DFT results

an adlayer of acac on Mo(110), 1.12 nm² cell, acac: acetylacetonate
functional: rev-vdW-DF2
remark: not checked against measurements; a forced packing, past saturation
mean formation energy per adsorbate at 4.5 per nm², referenced to CH4(g), H2O(g) and H2(g): 3.79 eV

α-cristobalite SiO2(101) surface with 4.9 single silanol groups per nm², surface O atom (bonded to H and Si, and to Al of the adsorbate; 0.1 Å below the adsorbate-free surface's top heavy atom) beside the adsorbed product of the step O-AlMe(OiPr)* + O3 → O-AlMe(OCMe2-OOOH)* (earlier: AlMe2(OiPr) monomer binds at O-H and loses Me as CH4), surface coverage 0.61 nm⁻²
functional: r²SCAN+rVV10
remark: the product may have lower forms
bond distance R(O–H): 0.97 Å
bond distance R(O–Si): 1.69 Å
length of the O-Al bond to the adsorbed species: 1.96 Å

HfO2(-111) (monoclinic, clean surface), ordered monolayer of the phosphonic acid C11H25O3P (R-PO(OH)2 → RPO3H* + H*, R = undecyl, H* on a surface anion), molecules packed at 4.58 per nm², 2 to a cell
functional: rev-vdW-DF2
remark: this kind of calculation missed its lab check; a proton has passed between the heads, so the equation gives their average form
monolayer height, measured from the uncoated surface's highest atom to the molecules' highest atom with H omitted: 13.8 Å

amorphous In-Ga oxide (In:Ga = 2:1), O atom (bonded to 2 In and 2 Ga; 2.91 Å from the defect) at interstitial H (charge +1; as a hydroxyl; nearest metals Ga at 2.5 Å, Ga at 2.6 Å, Ga at 2.6 Å, In at 2.8 Å and In at 2.9 Å)
functional: r2SCAN meta-GGA
remark: not checked against measurements; a learned potential made the glass; without the cell's charged background, about 0.2 eV higher per unit of positive charge; with the core hole its sign may differ
O 1s binding energy shift in the initial-state approximation, relative to the O mean in the pristine film: 0.35 eV
O 1s binding energy shift in the initial-state approximation, relative to the same atom without the defect: 0.02 eV

gas-phase formation of Ta(SiH3)(CH3)3Cl and SiH3Cl from Ta(CH3)3Cl2 and Si2H6 by silylation
functional: ωB97M-V//ωB97X-D3(BJ)
remark: not checked against measurements
enthalpy of activation at 298 K (singlet pathway, from separated reactants): 171.1 kJ/mol

the gas-phase ligand exchange ScBr3 + Si2H6 → ScHBr2 + SiH3SiH2Br
functional: ωB97M-V//ωB97X-D3(BJ)
remark: not checked against measurements
ΔH_rxn at 298 K: 129.7 kJ/mol
Gibbs free energy of reaction at 100 °C and 1 bar: 118.2 kJ/mol
Gibbs free energy of reaction at 200 °C and 1 bar: 114.6 kJ/mol
Gibbs free energy of reaction at 300 °C and 1 bar: 110.8 kJ/mol
Gibbs free energy of reaction at 400 °C and 1 bar: 106.9 kJ/mol

RuH(PF3)3* dissociation into RuH(PF3)2* and PF3* on Ru(0001)
functional: harmonic transition-state theory on optB88-vdW//rev-vdW-DF2
remark: the same calculation in rev-vdW-DF2 missed its lab check on barriers; an earlier saddle may be higher
lg(k_fwd/s⁻¹) at 200 °C: 8.0
lg(k_fwd/s⁻¹) at 300 °C: 8.8
lg(k_fwd/s⁻¹) at 400 °C: 9.3

Σ17 (530)[001] symmetric tilt grain boundary in C11b WSi2
functional: r2SCAN meta-GGA
shortest Si-Si contact: 2.38 Å
d_min(Si-W): 2.41 Å
shortest W-W contact: 2.98 Å

In(NMe2)3 adsorbed on bare bixbyite In2O3(111), non-dissociative adsorption, θ = 0.56 nm⁻²
functional: ωB97M-V//r²SCAN+rVV10
remark: not checked against measurements; counts from the monomer, though the vapour can be largely dimers
ΔE_ads (negative means binding): -4.11 eV

gas-phase reaction SiMe3(CH2tBu) → SiMe3 + CH2tBu
functional: PBE0-D3(BJ)
BDE at 298 K: 350.5 kJ/mol
reaction entropy at 298 K and 1 bar: 200 J/(mol K)

O/Cu(110) with 1.4 O atoms nm⁻² adsorbed on the originally clean surface, reaction O(g) → O(surface), simulation cell with a 0.72 nm² cross-section parallel to the surface
functional: rev-vdW-DF2//r²SCAN+rVV10
remark: r2SCAN+rVV10 missed its lab check
mean energy change of the reaction on going from zero to this coverage: -4.73 eV

gaseous SiHCl2, name: dichlorosilyl radical
functional: CCSD(T)//ωB97X-D3(BJ)
IP_ad: 7.77 eV
electron affinity (adiabatic): 2.34 eV

gas-phase ion-pair formation e⁻ + BCl3(NHMe2) → BCl3⁻ + HNMe2⁺ + e⁻
functional: CCSD(T)//ωB97X-D3(BJ)
remark: not checked against measurements
thermochemical onset at 0 K: 9.22 eV

silicon carbodiimide nitride (Si2CN4) (space group Aea2), As-on-Si substitution
functional: r2SCAN meta-GGA
remark: this charge state isn't settled
closest arsenic–nitrogen distance, charge state -3: 1.92 Å
off-centre displacement of the As atom at charge -3: 1.10 Å

the aqueous oxidation of the Si-Si bond of Si(BH3⁻)(SiH3)(OH)-SiH3 (a cluster model of silicon with boron) by HO2⁻, 3 further explicit waters, etchant at 1 mol/L, multistep oxidation
functional: ωB97M-V/SMD//B3LYP-D4
remark: this method missed its lab check; continuum solvation is poor at so high a charge
effective activation Gibbs energy at 25 °C (maximum rise above the lowest preceding minimum, reactants included): 59.9 kJ/mol
log10 of the Eyring rate constant per bond (s⁻¹) at 25 °C and 1 M etchant: 2.3
log_10 of the per-bond second-order Eyring rate constant (M⁻¹ s⁻¹) at 25 °C in the dilute limit: 2.3

Ir(CH2CHCH2)(CO)3 adsorbed on Si-terminated IrSi(011) (axes b < a < c)
functional: detailed balance with unit sticking on rev-vdW-DF2
remark: this method missed its lab check on binding energies
log10 of the desorption rate constant in s⁻¹ at 200 °C: -10.0
log10 of the desorption rate constant in s⁻¹ at 300 °C: -4.7
log10 of the desorption rate constant in s⁻¹ at 400 °C: -1.0

elementary step Ni(NO)* → Ni* + NO* on the Si-terminated NiSi2(111) slab
functional: optB88-vdW//rev-vdW-DF2
remark: this method puts whole depositions too far uphill; the surface itself rearranges
Δ_rE for separately adsorbed species: -0.36 eV

germanium (100)-(2×1) surface passivated with one OH and one H per dimer, OH groups in a line on one side of the dimer row, reaction O-H* + Hf(NEtMe)4 → O-Hf(NEtMe)3* + HNEtMe (first ligand exchange), cell cross-section 1.28 nm² parallel to the surface
functional: RPBE//r²SCAN+rVV10
remark: r2SCAN+rVV10 missed its lab check on barriers; no saddle was found; the barrier from the intact adsorbed state is unknown
overall energy barrier including desorption (largest rise from any state to a later one): 0.23 eV

β-Si3N4(0001) with 6.0 OH and 6.0 NH per nm², etch step (*N)SiF3 + H2O(g) → *NH + SiF3(OH)(g) (H2O breaking the last Si-N back bond; once the site has reacted with 2 HF), 1.50 nm² cell
functional: r²SCAN+rVV10
remark: this method missed its lab check on barriers; the surface is metastable, as it has a lower form
ΔE‡ relative to the adsorbed reactants: 1.44 eV
TS energy relative to isolated reactants: 0.81 eV
reverse barrier height measured from the adsorbed product state: 1.96 eV

cadmium(II) telluride (CdTe) (space group F-43m), antiphase boundary with (110) as its boundary plane, laterally shifted from the ideal geometry, n = 2×10²⁰ cm⁻³
functional: r2SCAN meta-GGA
dilatation normal to the fault plane: 0.144 Å

cubic boron monoarsenide, Zr-on-B substitution, defect charge +1, Zr in a relaxed off-site position, scattering by free carriers excluded, 1e20 defects per cm³
functional: PBEsol (partly with r²SCAN force constants) + T-matrix and Boltzmann transport
remark: the same calculation in r2SCAN missed its lab check on dopants that give free carriers; from a small supercell, whose images affect the defect strongly
phonon thermal conductivity k_ph at 300 K for a Casimir length of 20 nm: 14.9 W m⁻¹ K⁻¹
phonon thermal conductivity k_ph at 300 K for a Casimir length of 100 nm: 30.8 W m⁻¹ K⁻¹
phonon thermal conductivity k_ph at 300 K for a Casimir length of 1000 nm: 49.6 W m⁻¹ K⁻¹

the aqueous equilibrium [Mg(H2O)6]²⁺ + H2PO4⁻ ⇌ [Mg(H2PO4)(H2O)5]⁺ + H2O, ligand, in any protonation state: phosphate
functional: ωB97M-V/SMD//B3LYP-D4 with 12 explicit outer waters
remark: this method missed its lab check; the method's mean absolute error on like measurements is 1.8 log units
log10 of the stability constant at 25 °C: 1.3
standard Gibbs free energy of reaction at 25 °C: -7.6 kJ/mol

otherwise hydrogen-saturated 2×1 silicon (001) surface, band of the symmetric B-H stretch of BH2 bonded to Ge and Si (one mode per cell) at the reacting site after the step B2H6(g) → BH3* + BH3(g) (at the two atoms of one dimer (bare Si and bare Ge)), cell covering 2.4 square nanometres
functional: rev-vdW-DF2
remark: not checked against measurements; the product may have lower forms
out-of-plane IR intensity per cell: 20 km/mol

amorphous In-Zn oxide (In:Zn = 1:3), In atom (bonded to 6 O; 2.58 Å from the defect) at interstitial H (charge -1; as a hydroxyl; nearest metals Zn at 2.2 Å, Zn at 2.3 Å, In at 2.5 Å, In at 2.6 Å and In at 2.6 Å)
functional: LAK on r²SCAN geometries
remark: such values missed their lab check, which had only other elements; a learned potential made the glass; it may ionize in a larger cell; metals trap two of the electrons, and in HSE06 such forms are almost never as stable as charge +1; includes a lasting rearrangement of the glass
quadrupole coupling constant C_Q of ¹¹⁵In: 148 MHz